Task: estimate the r2SCAN+rVV10 result for SiB2O5 (C222_1).
Answer: average volume per atom 11.5 Å³ per atom

Task: estimate the DFT-r2SCAN result for Zr2Zn2Sn (Pmmm).
Answer: average volume per atom 19.0 Å³ per atom